* cubic HfTi3CN3 (No. 221): hybrid DFT (HSE06) (remark: doubtful: it includes the strain energy of another functional's geometry) formation energy -1.69 eV per atom
* monoclinic CuBTeSe (No. 9): DFT-PBEsol formation energy 0.03 eV per atom
* triclinic CuBiW2O8 (No. 1): vdW-DF-C09 formation energy -1.92 eV per atom
* HfZr2Ti3Nb3Ga3 (Cmm2): BEEF-vdW formation energy -0.24 eV per atom
* Mg3HgO4 (P4/mmm): rMS-RPBEl formation energy -1.79 eV per atom
* Zr3ScAg4 (I4mm): rev-vdW-DF2 (remark: doubtful: it includes the strain energy of another functional's geometry) formation energy -0.17 eV per atom
* rhombohedral In3GaSe2S2 (No. 160): HSE06+D3(BJ) formation energy -0.66 eV per atom
* tetragonal Hf2CuIn (No. 123): WC formation energy -0.17 eV per atom
* monoclinic TiRhCu (No. 15): DFT-PBEsol formation energy -0.47 eV per atom
* tetragonal AgCu2AsSe4 (No. 121): PET-MAD-S 1.6 (machine-learned potential) formation energy -0.17 eV per atom
* hexagonal CaYB4 (No. 191): optB88-vdW formation energy -0.44 eV per atom
* tetragonal Cd2AsI (No. 122): hybrid DFT (HSE06) formation energy -0.44 eV per atom
* orthorhombic WNbCN (No. 51): OFR2 formation energy -0.57 eV per atom
* tetragonal Y3Ni2Cu (No. 123): hybrid DFT (HSE06) formation energy -0.33 eV per atom
* orthorhombic Mg2Zn2SSe3 (No. 25): DFT-PBEsol formation energy -0.97 eV per atom
* rhombohedral Ca4N2BrI (No. 166): DFT-PBEsol formation energy -1.44 eV per atom
* chalcopyrite CuGaTe2: BEEF-vdW formation energy -0.29 eV per atom [expt.: formation enthalpy = -168.2 kJ/mol]
* Nb3Ge2Sn (P3m1): DFT-PBEsol formation energy 0.41 eV per atom
* tetragonal ZrTi5N6 (No. 123): DFT (r2SCAN) formation energy -1.91 eV per atom
* orthorhombic HfNbNiSi3 (No. 38): DFT (LDA) formation energy -0.54 eV per atom
* orthorhombic CaLaCu (No. 63): vdW-DF-cx formation energy -0.05 eV per atom
* tetragonal LaAu2Pb2 (No. 139): MACE-MPA-0 (machine-learned potential) (remark: doubtful: it relaxed to a cell whose proportions differ from the given one's by over 8%) formation energy -0.28 eV per atom
* rhombohedral HfNbMo3 (No. 160): DFT (r2SCAN) formation energy -0.10 eV per atom
* rhombohedral Rb2Au6SiGe (No. 160): PET-OMat-S (machine-learned potential) formation energy -0.25 eV per atom
* orthorhombic Ir2PtZn4 (No. 65): BLYP (remark: doubtful: it includes the strain energy of another functional's geometry) formation energy -0.27 eV per atom
* cubic AgBC4N4 (No. 215): PET-OMat-S (machine-learned potential) formation energy 0.19 eV per atom
* trigonal BeZn2Se2Te (No. 156): DFT (r2SCAN) formation energy -0.73 eV per atom
* rhombohedral TiSn2S3Se3 (No. 146): rVV10 formation energy -0.63 eV per atom
* monoclinic CdHgZn4S4Se2 (No. 8): TM (remark: doubtful: it includes the strain energy of another functional's geometry) formation energy -0.58 eV per atom
* BaCaSbBr (R-3m): TPSS (remark: doubtful: it includes the strain energy of another functional's geometry) formation energy -1.60 eV per atom
* orthorhombic TiMoPtAl5 (No. 25): AM05 formation energy -0.49 eV per atom
* rhombohedral InB3Sb2As2 (No. 160): hybrid DFT (HSE06) formation energy 0.24 eV per atom